Simulation summary

At the DFT (r2SCAN) level, barium chromate(V) (space group R$\bar{3}$m) shows an O$_{2}$ release energy of 5.06 eV per molecule and a mass loss as O$_{2}$ in the first decomposition step of 3.1 %. According to DFT (r2SCAN), RhCuCs$_{3}$O$_{5}$ (space group C2/m) (species: O2) has an O$_{2}$ release energy of 2.43 eV per molecule and a mass loss as O$_{2}$ in the first decomposition step of 1.2 %. According to DFT (r2SCAN), CuB2O4 (space group I-42d) has an O$_{2}$ release energy of 3.85 eV per molecule and a mass loss as O$_{2}$ in the first decomposition step of 10.7 %. According to DFT (r2SCAN), AgLiO$_{2}$ (space group C2/m) (remark: the crystal is unstable) has an O$_{2}$ release energy of -0.92 eV per molecule. At the DFT (r2SCAN) level, Ba2ScOsO6 (space group Fm-3m) shows an O$_{2}$ release energy of 5.49 eV per molecule and a mass loss as O$_{2}$ in the first decomposition step of 6.6 %. According to DFT-PBE, Ba$_{2}$TlSbO$_{6}$ (space group Fm$\bar{3}$m) (species: O2, start: crystal) has an O$_{2}$ release energy of 1.74 eV per molecule and a mass loss as O$_{2}$ in the first decomposition step of 2.3 %. According to r2SCAN+U, Fe$_{2}$LaSrO$_{6}$ (space group Cm) has an O$_{2}$ release energy of 1.44 eV per molecule and a mass loss as O$_{2}$ in the first decomposition step of 1.8 %. At the DFT (r2SCAN) level, OsBa$_{2}$LiO$_{6}$ (space group Fm$\bar{3}$m) shows an O$_{2}$ release energy of 4.91 eV per molecule and a mass loss as O$_{2}$ in the first decomposition step of 9.9 %. At the DFT (r2SCAN) level, ReLi$_{5}$O$_{6}$ (space group C2/m) shows an O$_{2}$ release energy of 6.21 eV per molecule and a mass loss as O$_{2}$ in the first decomposition step of 17.7 %. According to r2SCAN+U, CrRbCs$_{2}$O$_{4}$ (space group Pmmn) (remark: the crystal is unstable) has an O$_{2}$ release energy of 6.39 eV per molecule. According to DFT (r2SCAN), Rb3CrO4F (space group I4/mcm) has an O$_{2}$ release energy of 5.58 eV per molecule and a mass loss as O$_{2}$ in the first decomposition step of 3.4 %. At the DFT-PBE level, PbK$_{4}$O$_{4}$ (space group P$\bar{1}$) (species: O2, start: crystal) shows an O$_{2}$ release energy of 3.41 eV per molecule and a mass loss as O$_{2}$ in the first decomposition step of 3.7 %. According to DFT (r2SCAN), Ra$_{2}$Tl$_{2}$O$_{5}$ (space group Cc) has an O$_{2}$ release energy of 2.99 eV per molecule and a mass loss as O$_{2}$ in the first decomposition step of 1.1 %. At the DFT (r2SCAN) level, Ag$_{4}$Ba$_{3}$KO$_{8}$ (space group I4/mmm) (remark: the crystal is unstable) shows an O$_{2}$ release energy of -0.15 eV per molecule. At the r2SCAN+U level, Na2BaFeO5 (space group P4/nmm) (remark: the crystal is unstable) shows an O$_{2}$ release energy of -2.32 eV per molecule.